DFT results

formula & space group & functional & ρ$_{calc}$ [g cm⁻³] & energy relative to competing phases [meV atom⁻¹] & cohesive energy [eV per atom] \\
\hline
rhombohedral In$_{2}$Lu$_{2}$Ba$_{3}$O$_{9}$ & R32 & DFT-r2SCAN & 7.44 & 33 & 5.66 \\